DFT results

According to TPSS, GeTe2 in P-3m1 has a mean density of states in a window of roughly ±0.2 eV centred on EF of 0.594 states/eV per atom and an average electron speed at the Fermi level of 10.37 10⁵ m/s.